Computed values

pristine Ni(111), ordered monolayer of the carboxylic acid C13H26O2 (R-COOH → RCOO* + ½ H2, R = dodecyl), 5.5 × 10¹⁴ molecules/cm², 2 per cell by optB88-vdW on rev-vdW-DF2 geometries (remark: not checked against measurements; uncertain by about 0.2 μB) -> change in the ferromagnetic slab's spin moment on coating 0.1 μB per molecule